Calculated properties

According to r2SCAN, Pt2As (space group C2/m) has a colour CIELAB (L*) of 79, a colour CIELAB (a*) of 3, a colour CIELAB (b*) of 2 and a colour CIELAB (C*) of 3.

According to r2SCAN, Al1 Ga2 Rh1 Sc4 (space group R-3m, #166) has a colour CIELAB (L*) of 75, a colour CIELAB (a*) of 1, a colour CIELAB (b*) of 3 and a colour CIELAB (C*) of 3.

At the r2SCAN level, Al2 Hf1 Mn1 (space group P4/mmm, #123) shows a colour CIELAB (L*) of 77, a colour CIELAB (a*) of 0.00, a colour CIELAB (b*) of 4 and a colour CIELAB (C*) of 4.

According to r2SCAN, NbPdP2 (space group Pnma) has a colour CIELAB (L*) of 75, a colour CIELAB (a*) of 2, a colour CIELAB (b*) of 1 and a colour CIELAB (C*) of 2.

According to r2SCAN+rVV10, Ba8 Ir1 Pt3 (space group R-3m, #166) has a colour CIELAB (L*) of 65, a colour CIELAB (a*) of -9, a colour CIELAB (b*) of 10 and a colour CIELAB (C*) of 14.

At the r2SCAN level, SrCu5Au7 (space group Imm2) shows a colour CIELAB (L*) of 83, a colour CIELAB (a*) of 3, a colour CIELAB (b*) of 8 and a colour CIELAB (C*) of 9.

At the r2SCAN level, Ca2 P3 Rh7 Sc1 (space group I-4m2, #119) shows a colour CIELAB (L*) of 79, a colour CIELAB (a*) of 3, a colour CIELAB (b*) of 4 and a colour CIELAB (C*) of 5.

At the r2SCAN level, Ca1 Rh4 Y3 (space group P4/mmm, #123) shows a colour CIELAB (L*) of 74, a colour CIELAB (a*) of 4, a colour CIELAB (b*) of 16 and a colour CIELAB (C*) of 16.